pseudomorphic Ni on Al(100) by r2SCAN+rVV10 => ε$_∥$ vs. own fcc (100) (+ tensile, − compressive) 15.1 %, biaxial strain ε vs. bcc (100) at equal volume per atom (tensile > 0) 2.5 %
epitaxial Nb film lattice-matched in plane to the bare TiC(100) substrate by r2SCAN+rVV10 => in-plane biaxial strain relative to the film's own bulk bcc (100) (positive = tensile) -7.2 %, misfit strain ε$_m$, fcc (100) reference at equal volume per atom (tensile positive) 4.1 %